Simulation summary

compound, symmetry, system, theory, remark, Voronoi spin population of the atom [electrons]
monoclinic HfO2, P21/c, "Sn on Hf's site next to Ti on Hf's site, charge -1, spin 1/2, about C1 symmetry, nucleus: Sn with 6 O at 2.02 to 2.20 Å, part of the defect, 3.18 Å from the atom with the most spin", r2SCAN on HSE06 geometries, -, 0.007
3C-GaP, -, "Te–H complex (Te_P–H_i), charge +1, spin 1/2, about Cs symmetry, nucleus: Ga with 3 P at 2.32 to 2.36 Å, 1 H at 2.61 Å and 1 Te at 2.66 Å, 3.69 Å from the atom with the most spin", PBEsol on HSE06 geometries, this charge is never the stable one, 0.039
alpha-Al2O3, R-3c, "Hf–Mg complex (Hf_Al–Mg_Al), charge +1, spin 1/2, about C1 symmetry, nucleus: Hf with 6 O at 1.97 to 2.14 Å, part of the defect, 4.34 Å from the atom with the most spin", DD-PBE0 on HSE06 geometries, -, 0.000
zircon-type HfSiO4, -, "Ti–H complex (Ti_Hf–H_i), charge 0, spin 1/2, about C1 symmetry, nucleus: O with 1 Si at 1.62 Å, 1 Hf at 2.11 Å and 1 Ti at 2.17 Å, 2.17 Å from the atom with the most spin", r2SCAN on HSE06 geometries, -, -0.002